Calculated properties

| crystal | symmetry | case | functional | remark | energy of substitution [eV] |
|---|---|---|---|---|---|
| La₈P₃NS₃ | R3̄m | Te_P center, substituted fraction x = 1/6 | HSE06 | doubtful: it includes the strain energy of another functional's geometry | 0.45 |
| AuCuIn2Te4 | I-42m | Pb substituting for Au, 1 in 5 | MACE-MPA-0 (machine-learned potential) | - | 0.55 |
| TiHfV₄O₁₀ | Amm2 | S_O center (next to 1 Hf and 2 V), substituted fraction x = 1/30 | r²SCAN | - | 3.83 |
| Al₉Sc₂Mg | P4/mmm | Hf_Sc center, substituted fraction x = 1/8 | r²SCAN | - | 0.24 |